Computed values

At the harmonic transition-state theory on RPBE//rev-vdW-DF2 level, the bond scission of adsorbed SiBr2CH3 that gives SiBrCH3* and Br* on molybdenum (110) (remark: further bonds break past the saddle) shows a log10 of the backward rate constant in s⁻¹ (300 °C, per site at unit coverages) of -5.9.
At the LAK on r2SCAN geometries level, 1.4×10²¹ cm⁻³ Cd-doped InAlP2 (P-4m2 host, In-site dopant fraction 12.5%) (ordered alloy, periodically repeated neutral dopants, lattice constants fixed at the undoped r2SCAN values, no SOC) (remark: the same calculation in HSE06 missed its lab check) shows a calculated change in the band gap (undoped host with as many holes in jellium) of 0.048 eV, an optical effective mass (undoped host with as many holes in jellium) of 0.740 m_e and a unscreened plasma energy (undoped host with as many holes in jellium) of 1.59 eV.
At the DFT-r2SCAN level, a Zn vacancy with added H near the interface of amorphous Al2O3 on ZnO(11-20) (at a depth of 2.3 Å in the ZnO from interface 1) (remark: one site in one model; not checked against measurements) shows a binding energy (positive if bound) relative to a free H atom (charge +1 before and after) of 4.75 eV, a binding energy (positive if bound) relative to a free H atom (charge 0 before and after) of 5.10 eV, a binding energy (positive if bound) relative to a free H atom (charge -1 before and after) of 5.06 eV, a binding energy (positive if bound) relative to a free H atom (Fermi level at the VBM of ZnO) of 5.04 eV, a binding energy (positive if bound) relative to a free H atom (Fermi level at mid-gap of ZnO) of 4.95 eV and a binding energy (positive if bound) relative to a free H atom (Fermi level at the CBM of ZnO) of 4.33 eV.
According to ωB97M-V//r2SCAN+rVV10, the reaction YBr2* + F* + SiBr4(g) → YBr3* + SiFBr3(g) at a top Y atom (originally bonded to 8 F) on YF3(010) surface (lateral cell area of 1.66 nm²) (remark: not checked against measurements) has a reaction energy of the ligand's uptake of -0.47 eV.
At the DD-r2SCAN level, the Zn_Ga-Ga_Zn complex in ZnGaInO4 [P2/m] (ordered cations, spin moment of 1 μB in the +1 charge state and 0 μB in the 0 charge state, with the +1 state in a metastable geometry) (remark: such values missed their lab check) shows a vertical emission energy if radiative (electron capture at charge +1) of 2.01 eV and a vertical photoionization energy (hole release from charge +1) of 2.07 eV.
According to rev-vdW-DF2, the reaction Hf(NH3)CpCl3* → HfCpCl3* + NH3* on Hf/N-terminated HfN(100) (remark: this method missed its lab check; an adsorbate's ring lies on the surface, and has nearly left its metal; the barrier may be far too high, as the path may not begin at the reactant's lowest pose) has an activation barrier from the adsorbed reactant of 0.97 eV.
At the PBEsol on rescaled r2SCAN geometries level, a free-standing 0.69 nm thick (010) film of PdSi [Pnma] (4-monolayer film, J ∥ [100], 300 K) (remark: not checked against measurements) shows a ballistic conductance per width of 5.15 G₀/nm, a ballistic conductance per cross-sectional area of 0.582 ×10¹⁵ S/m², a ratio to the bulk's ballistic conductance per area of 0.963 and a ratio to the bulk's conductivity (at the same constant relaxation time) of 0.715.
According to HSE06+rVV10 on r2SCAN+rVV10 geometries, single Zr atom on suspended single-layer InSe with one V_Se in the top face (remark: not checked against measurements; leaving the opening costs more) has a barrier to pass through the sheet from its deepest site of 1.78 eV.
According to DFT-r2SCAN, a Ga atom (bonded to 6 O; 3.56 Å from the defect) at an O vacancy holding one H (charge -1; as H on metal; the missing O was bonded to 2 In and 2 Ga; nearest metals In at 1.6 Å, In at 2.0 Å, Ga at 2.2 Å, Ga at 3.0 Å and Ga at 3.3 Å) in amorphous oxide of In and Ga in the atomic ratio 2:1 (remark: such values missed their lab check; a learned potential made the glass; it may ionize in a larger cell; metals trap two of the electrons, and in HSE06 such forms are almost never as stable as charge +1; includes a lasting rearrangement of the glass) has a quadrupole coupling C_Q of ⁷¹Ga of 23.7 MHz and a field-gradient asymmetry η of 0.53.
According to rev-vdW-DF2, the band of the Si-O stretch of OH bonded to Si (mixed with the bend of OH bonded to Si; motion of the slab's own bonds; the lower in wavenumber of 2 such; one mode per cell) at the reacting site after the step O-SiMe3* + BCl3 → O-BCl2* + SiMe3Cl (earlier: SiMe3(NMe2) binds at O-H and loses NMe2 as HNMe2) on SiO2(101) (α-cristobalite, 4.9 single silanols/nm²) (lateral cell size 1.6 nm²) (remark: not checked against measurements; the product may have lower forms) has an infrared intensity (per cell, field normal to the surface) of 24 km/mol.
According to PBEsol on r2SCAN geometries, vacancy-mediated migration of rhenium in Ni3Si [Pm-3m] (occupying the Ni lattice site, associated with a missing Ni atom) (remark: the same calculation in r2SCAN missed its lab check) has an activation energy of diffusion at a fixed vacancy concentration of 0.98 eV.
According to r2SCAN+rVV10, the reaction O-H* + Si2Cl6 → O-Si(SiCl3)Cl2* + HCl (first ligand exchange; SiCl3 = trichlorosilyl) on amorphous HfO2 with a surface OH density of 6.7 nm⁻² (periodic cell with a 1.19 nm² cross section) (remark: one patch of a glass that a learned potential made; other bonds change too; the saddle covers only part of the step) has a change in the cell's outward dipole (at the transition state, from the surface before the step) of -0.64 e Å, a Hirshfeld charge of the reacting O atom (at the transition state) of -0.26 e, a Hirshfeld charge of the reacting H atom (at the transition state) of 0.13 e, a Hirshfeld charge of the reacting Si atom (at the transition state) of 0.32 e and a Hirshfeld charge of the reacting Cl atom (at the transition state) of -0.25 e.
At the DFT-r2SCAN level, an O atom (bonded to 3 Ga; 2.48 Å from the defect) at an O vacancy holding two H (charge 0; as two H on metals; the missing O was bonded to 1 In and 2 Ga; nearest metals Ga at 2.0 Å, In at 2.0 Å, Ga at 2.4 Å, Ga at 3.0 Å and Ga at 3.2 Å) in amorphous In-Ga oxide (In:Ga = 1:5) (remark: not checked against measurements; a learned potential made the glass; with the core hole its sign may differ) shows an initial-state O 1s binding-energy shift (relative to its element's mean in the defect-free film) of 0.23 eV and an initial-state O 1s binding-energy shift (relative to the same atom without the defect) of 0.26 eV.
At the DFT-PBEsol level, Sn migration by the interstitial mechanism in BN [F-43m] (path: the lowest for long-range travel, charge +2) (remark: a rival form or path lies close; not checked against measurements) shows a migration volume (positive if pressure raises the barrier) of 1.7 Å³, a slope of the migration barrier with tensile biaxial strain in the (001) plane (minimum over orientations) of -151 meV/%, a slope of the migration barrier with tensile biaxial strain in the (001) plane (maximum over orientations) of -12 meV/%, a slope of the migration barrier with tensile strain under uniaxial stress along [110] (minimum over orientations) of -374 meV/% and a slope of the migration barrier with tensile strain under uniaxial stress along [110] (maximum over orientations) of 351 meV/%.
At the ωB97M-V//r2SCAN+rVV10 level, the ligand transfer F* + BCl3 → Cl* + BFCl2, which hands Cl to a top Zr atom (originally bonded to 5 F and 3 O; already with 1 Cl in place of as many F) on fluorinated monoclinic ZrO2(-111), with 18.0 F per nm² (1.33 nm² cell) (remark: not checked against measurements; the starting surface has a lower form; the surface is metastable, as it has a lower form) shows an adsorption energy before reaction (negative if bound) of -0.47 eV and a reaction energy (from the separated reactants to the separated products, in the surface's lowest form found) of -0.07 eV.
At the HISS level, the Si_N-Al_Si complex in β-Si3N4 (N site with Si coordination number 3 and average bond distance 1.74 Å, supercell moment 0 μB for charge 0, 1 μB for charge -1, metastable atomic arrangement for charge 0) (remark: a lower electronic state was found; one charge is never the lowest (negative U); the pair isn't bound at some charges; one vibration describes it poorly; such barriers missed their lab check, and real ones can be far lower) shows a classical capture barrier from the configuration-coordinate curves (electron capture at charge 0) of 1.24 eV and a Marcus capture barrier (electron capture at charge 0) of 0.59 eV.
At the HSE06 ΔSCF level, an O atom (bonded to 2 Si at 1.61 to 1.62 Å with an angle of 150°; 2.3 Å from the defect's centre; 6.5 Å into the amorphous SiO2 from the other interface) at an O vacancy (charge +1; spin moment 1 μB; 5.9 Å into the amorphous SiO2 from the interface) in a stack of amorphous Al2O3 on amorphous SiO2 (remark: atoms' shifts narrowly missed their lab check; one small model of the interface; the mean of any spin-split line; includes this model's interface dipole) shows a core-level O 1s binding-energy shift (relative to the mean line inside the amorphous Al2O3 without the defect) of 1.39 eV.
At the rev-vdW-DF2 level, the reaction RhO(chd)* → RhO* + chd* on Rh(100) (chd: 1,3-cyclohexadiene) (remark: this method puts whole depositions too far uphill) shows a reaction energy (each species adsorbed separately) of -0.06 eV.
At the B3LYP-D4/C-PCM level, the second intermediate in the aqueous cleavage of the Si-O bond of Si(OSiH3)(OH)F-OSiH3 (a cluster model of SiO2) by HF with HCl (3 further explicit waters, etchant at 1 mol/L, its parts already together, associative path; at this point: adduct) shows a Si-O distance (bond to the leaving group) of 1.867 Å.
According to DFT-PBEsol, interstitial bromine diffusion in quartz-type GeO2 (path: the lowest for long-range travel along one line, charge +1) (remark: not checked against measurements) has a migration barrier of 0.95 eV, a migration volume (positive if pressure raises the barrier) of 7.0 Å³, a slope of the migration barrier with tensile biaxial strain in the (001) plane of -33 meV/%, a slope of the migration barrier with tensile strain under uniaxial stress along [100] (minimum over orientations) of -49 meV/% and a slope of the migration barrier with tensile strain under uniaxial stress along [100] (maximum over orientations) of 15 meV/%.
According to PBEsol on HSE06 geometries, the Ti_Hf-Al_Zr complex in ZrHfO4 [Pc] (polar orthorhombic phase, Hf and Zr in alternate (001) planes, charge 0, spin 1/2, about C1 symmetry, nucleus: O with 1 Ti at 1.96 Å and 2 Zr at 2.03 to 2.28 Å, 2.7 Å from the atom with the most spin) (remark: a lower, rearranged state exists) has an isotropic ¹⁷O hyperfine coupling a of -4.96 MHz, an axial ¹⁷O hyperfine coupling b (A∥ = a + 2b) of -11.5 MHz, a quadrupole coupling eQVzz/h of ¹⁷O of 1.81 MHz and a net spin on the atom (in its Voronoi cell) of 0.072 electrons.
According to HISS, a Pd_Ti center in rutile TiO2 [P42/mnm] (net spin moment: 2 μB for charge +2, 1 μB for charge +1) (remark: the same atoms are lower as another defect; depends on the cell's size) has a mass-weighted displacement ΔQ between the charge states (+2/+1) of 2.73 amu^½ Å and a largest displacement of an atom between the charge states (+2/+1) of 0.21 Å.
According to r2SCAN with HSE06 band edges, a Zn_In center in Al3InAs4 [P-43m] (alloy with an ordered atomic arrangement) (remark: this method missed its lab check) has a highest stable charge of 0.00 e and a lowest stable charge of -1 e.
According to a mean-field microkinetic model on optB88-vdW//rev-vdW-DF2 (worse than guessing on published processes), thermal Co ALD on Co(0001) (Co(acac)2 + HCOOH) (doses: 10 Pa for 2 s then 100 Pa for 10 s, with 5 s purges, acac: acetylacetonate) (remark: this model missed its lab check; the model has no sink for the precursor's carbon, so any that stays limits growth; no sign that the precursor is stable; saturation is unsure, as dense layers rebuild the surface) has a highest temperature of the ALD window (scanned from 50 to 400 °C) of 400 °C.